At the DFT-r2SCAN level, Al2PdSc3 (P4/mmm) shows a bulk modulus B of 92 GPa.
According to DFT-r2SCAN, AlCoSc3 (C2/m) has a single-crystal elastic constant C11 of 128 GPa, a single-crystal elastic constant C12 of 66.5 GPa, a single-crystal elastic constant C13 of 40.2 GPa, a single-crystal elastic constant C22 of 108 GPa, a single-crystal elastic constant C23 of 63.0 GPa and a single-crystal elastic constant C33 of 94.9 GPa.
At the DFT-r2SCAN level, Ru2MnAs (Fm-3m) (remark: metallic, and in good metals electrons carry most of the heat) shows a Pugh's ductility index (B/G) of 2.38, a longitudinal sound velocity of 5.85 km/s, a transverse sound velocity of 3.04 km/s, an average speed of sound of 3.40 km/s, a ΘD of 425 K and a minimum lattice thermal conductivity κ_min of 1.2 W/mK.
At the r2SCAN+U level, Ni5(PO4)4 (P-1) shows an electron effective mass along a direction 11° from [01−1] of 12 m_0, an electron effective mass at 9° from the normal to the bc plane of 44 m_0 and an electron effective mass along a direction 12° from [011] of 49 m_0.
According to DFT-r2SCAN, Li4YOsO6 (C2) has a ΔHf of -2.23 eV per atom.
According to DFT-r2SCAN, dichromium nitride (Pbcn) has a plasma frequency of 1.17 eV, a square root of the mean-square Fermi velocity of 2.07 ×10⁵ m/s, a ρ0λ product of 76.9 ×10⁻¹⁶ Ω m², an ωp,min of 0.94 eV, a max. plasma freq. of 1.29 eV and an electrical resistivity times electron mean free path (ρ·λ) for transport along the best axis of 60.4 ×10⁻¹⁶ Ω m².
According to DFT-r2SCAN, heidornite (Na2Ca3B5O18S2H2Cl) has a bulk modulus B of 57 GPa.
According to DFT-r2SCAN, Zn2Cu9Ca (I41/amd) has a principal EFG component Vzz at the Ca site of 0.42 ×10²¹ V/m², an EFG asymmetry (Ca) of 0.00, a magnitude of e²qQ/h at the Ca site of 0.415 MHz, a highest ν_NQR(Ca) of 0.089 MHz, a principal EFG component Vzz at the Zn site of -2.22 ×10²¹ V/m² and an EFG asymmetry (Zn) of 0.85.